Calculated properties

Crystal & Space group & Case & Functional & Remark & Result \\
\hline
MoSi4C5 & P3m1 & - & WC & - & density of states N(E) averaged over approximately EF ± 0.2 eV 0.154 states/eV per atom \\
hexagonal Ni2Si & - & under 6 GPa pressure & r²SCAN+rVV10 & - & density of states N(E) averaged over approximately EF ± 0.2 eV 0.531 states/eV per atom \\
Sr2NdIn & Fm-3m & - & WC & - & density of states N(E) averaged over approximately EF ± 0.2 eV 5.036 states/eV per atom; mean Fermi velocity ⟨vF⟩ 0.531 10⁵ m/s; spin polarisation in the vicinity of the Fermi level 87.87 %; maximum spin magnetic moment on a single atom 3.750 μ_B \\
Ca2MgPbGe2 & P-4m2 & -2.4% biaxial strain in the (110) plane & PBE & doubtful & density of states N(E) averaged over approximately EF ± 0.2 eV 0.206 states/eV per atom \\